{"formula": "the gas-phase ligand exchange WH(O)F3 + BH3 → WH2(O)F2 + BH2F", "xc": "ωB97X-D3(BJ)", "length of the newly formed W–H bond in the first product [angstrom]": 1.69, "Mayer bond index for the W-H bond formed in the first product": 0.95, "q_Hirshfeld(W) in product 1 [e]": 0.80, "length of the newly formed B–F bond in the second product [angstrom]": 1.32, "Mayer bond index for the B-F bond formed in the second product": 1.21, "Hirshfeld atomic charge of B in the second reaction product [e]": 0.26}